Calculations on V2In (I4/mmm) (-2% isotropic strain within the (001) plane) with DFT-r2SCAN yield a lowest zone-center optical phonon frequency (negative if imaginary) of 166.4 cm⁻¹. Calculations on Sc2Co (I4/mcm) with HSE03 yield a lowest zone-center optical phonon frequency (negative if imaginary) of 122.8 cm⁻¹. Calculations on MgCd2HgTe4 (P-42m) with DFT-HSE06 yield a lowest zone-center optical phonon frequency (negative if imaginary) of 28.60 cm⁻¹. Calculations on HgZn3O4 (P-4m2) with vdW-DF2 yield a lowest zone-center optical phonon frequency (negative if imaginary) of 24.29 cm⁻¹. With PET-OMat-S (machine-learned potential), we obtain for RbMgAgTe2 (I-4m2) a lowest zone-center optical phonon frequency (negative if imaginary) of 41.85 cm⁻¹. With DFT-r2SCAN, we obtain for NaLiSO4 (I-4) a lowest zone-center optical phonon frequency (negative if imaginary) of 106.7 cm⁻¹. With r2SCAN+D3(BJ), we obtain for HfS2 (R-3m) a lowest zone-center optical phonon frequency (negative if imaginary) of 155.6 cm⁻¹, a mean κ_lat (T = 300 K) of 13.11 W/m-K, a lattice thermal conductivity κ_⊥ (normal to c) at 300 K of 18.34 W/m-K and a κ_l,avg (300 K, no isotope scattering) of 13.19 W/m-K. With PET-OMat-S (machine-learned potential), we obtain for Au2PdInSb (P3m1) a lowest zone-center optical phonon frequency (negative if imaginary) of 62.56 cm⁻¹. Calculations on Cs2Na2HgP2 (R-3m) with DFT-HSE06 yield a lowest zone-center optical phonon frequency (negative if imaginary) of 32.83 cm⁻¹. With DFT-PBEsol, we obtain for BaLa2SnO6 (R3) a lowest zone-center optical phonon frequency (negative if imaginary) of 82.46 cm⁻¹, an average ε_∞ of 4.410, a mean long-wavelength refractive index of 2.100 and a Δn (n_e − n_o) of -0.074. With PET-OMat-S (machine-learned potential), we obtain for Pt4NiPd3Si4 (I-42m) a lowest zone-center optical phonon frequency (negative if imaginary) of 51.73 cm⁻¹. Calculations on NbGa (Cmmm) with WC yield a lowest zone-center optical phonon frequency (negative if imaginary) of 79.71 cm⁻¹. With DFT-PBEsol, we obtain for Sr2Ru4Si2AsP (Amm2) (-2% [010] uniaxial strain) a lowest zone-center optical phonon frequency (negative if imaginary) of 118.4 cm⁻¹. With PBE0, we obtain for KBi2NbO6 (C2/m) a lowest zone-center optical phonon frequency (negative if imaginary) of -44.47 cm⁻¹. With rev-vdW-DF2, we obtain for YGe3 (Cmcm) a lowest zone-center optical phonon frequency (negative if imaginary) of 55.82 cm⁻¹. Calculations on YZrIn4 (F-43m) with DFT-PBEsol yield a lowest zone-center optical phonon frequency (negative if imaginary) of -28.73 cm⁻¹. Calculations on SrBaSSe (R3m) with DFT-PBEsol yield a lowest zone-center optical phonon frequency (negative if imaginary) of 85.57 cm⁻¹, a mean κ_lat (T = 300 K) of 4.388 W/m-K, a lattice thermal conductivity κ_⊥ (normal to c) at 300 K of 4.433 W/m-K, a c-axis component of the lattice thermal conductivity tensor at 300 K of 4.299 W/m-K and a κ_l,avg (300 K, no isotope scattering) of 4.442 W/m-K. Calculations on Ti3WCN3 (P4/mmm) with DFT-PBEsol yield a lowest zone-center optical phonon frequency (negative if imaginary) of 104.2 cm⁻¹. Calculations on orthorhombic LaGaO3 (Pnma) (+3% [001]/[010] shear strain) with DFT-r2SCAN yield a lowest zone-center optical phonon frequency (negative if imaginary) of 65.05 cm⁻¹. With DFT-HSE06, we obtain for YScCTe (P63mc) a lowest zone-center optical phonon frequency (negative if imaginary) of 76.84 cm⁻¹. Calculations on Cd4HgTe5 (Imm2) with DFT-PBEsol yield a lowest zone-center optical phonon frequency (negative if imaginary) of 22.99 cm⁻¹, a mean κ_lat (T = 300 K) of 2.161 W/m-K and a κ_l,avg (300 K, no isotope scattering) of 2.174 W/m-K. Calculations on LuRhH6 (R-3m) (at the lattice parameters of LaRhH6) with DFT-PBEsol (remark: doubtful) yield a lowest zone-center optical phonon frequency (negative if imaginary) of -202.7 cm⁻¹. With DFT-PBEsol, we obtain for Cu2Sb-type MnAlGe (P4/nmm) (at 15 GPa) a lowest zone-center optical phonon frequency (negative if imaginary) of 138.7 cm⁻¹. Calculations on Sb3AlAs4 (P3m1) (on the lattice of In3AlAs4) with DFT-PBEsol yield a lowest zone-center optical phonon frequency (negative if imaginary) of -40.18 cm⁻¹.